{"formula": "AlGaCa3Si2", "sg": "Imm2, No. 44", "xc": "DFT-r2SCAN", "volume per atom [A^3/atom]": 24}